First-principles data

When the band of the C-H stretch of CH3 bonded to N (the lower in wavenumber of 2 such; 2 modes per cell) at the reacting site before the step SiMe3* → SiMe2* + Me* (earlier: SiMe3(NMe2) dissociates at its bond to NMe2) on bare Ru(0001) (1.0 nm² cell) is calculated with r2SCAN+rVV10 (remark: such values missed their lab check in r2SCAN+rVV10), the ν̃_harm of the band's lowest-wavenumber component is 2813 1/cm and the harmonic wavenumber of the highest mode in the band is 2819 1/cm. We ran r2SCAN+rVV10 on the band of the bend of SiH bonded to three Si (2 modes per cell) at the reacting site before the step O-H* + O-HfCl3* → (O)2HfCl2* + HCl (earlier: HfCl4 binds at O-H and loses Cl as HCl) on Si(100)-(2×1), with one OH and one H on each dimer, and every OH on the same side of the row (1.2 nm² cell) and found that its ν̃_harm of the band's lowest-wavenumber component is 594 1/cm and its harmonic wavenumber of the highest mode in the band is 619 1/cm.